Computed values

With DFT-r2SCAN, we obtain for Fe4Co in C2/m, #12 a colour CIELAB (L*) of 78, a colour CIELAB (a*) of 2, a colour CIELAB (b*) of 3 and a colour CIELAB (C*) of 3.
With r2SCAN+rVV10, we obtain for C14H12CuN6NiO2 in C2/c, #15 an electron effective mass of 30.00 m_e.
Calculations on Zr2NbGe2 in P4/mbm with DFT-r2SCAN yield a unscreened plasma energy of free electrons of 3.49 eV, a least unscreened plasma energy over polarisations of 3.27 eV, a lowest plasmon of 18.33 eV, a sunlight absorbed by an opaque piece of 48 %, a daylight through a 10 nm film of 29 % and a width of hyperbolic range of 0.00 eV.
Calculations on CmVO4 in I41/amd with DFT-r2SCAN yield a sizes of spin moments (with spin-orbit coupling, Cm) of 6.26 μB.